At the r²SCAN+rVV10 level, LiSb2Te2 in Cm shows a bulk modulus of 26 GPa.
At the DFT (r2SCAN) level, CsSc4Se6 in Pmm2 shows a bulk modulus of 35 GPa.
At the r²SCAN+rVV10 level, CuGe12Si16P3 in P1 shows a bulk modulus of 88 GPa.
At the r²SCAN+rVV10 level, LiZnN in F-43m shows a bulk modulus of 132 GPa.
According to DFT (r2SCAN), MnFe4Co6Si in C2/m has a bulk modulus of 209 GPa.
At the DFT (r2SCAN) level, Mo6N7 in P6_3mc shows a bulk modulus of 365 GPa.
According to DFT (r2SCAN), Ce2ThO6 in Immm has a bulk modulus of 193 GPa.
At the DFT (r2SCAN) level, K2BeH4 in Pnma shows a bulk modulus of 21 GPa.
In experiments on ZnSnP2 (chalcopyrite, I-42d), the bulk modulus is 69.4 GPa (298 K). At the DFT (r2SCAN) level, ZnSnP2 in Cm shows a bulk modulus of 72 GPa.
At the r²SCAN+rVV10 level, MgCdZn2Se4 in I-42m shows a bulk modulus of 59 GPa.
According to DFT (r2SCAN), ordered Zr0.25Ti0.75O2 in C222 has a bulk modulus of 192 GPa.
At the r²SCAN+rVV10 level, Bi2SF4 in C2/m shows a bulk modulus of 72 GPa.
According to DFT (r2SCAN), Ba2LaReO6 in C2/m has a bulk modulus of 132 GPa.
At the DFT (r2SCAN) level, P3N3F6 in Pnma shows a bulk modulus of 7 GPa.
According to DFT (r2SCAN), Zr2Re3Os in R-3 has a bulk modulus of 269 GPa.
According to DFT (r2SCAN), Nb9Mo2C9 in P-1 has a bulk modulus of 241 GPa.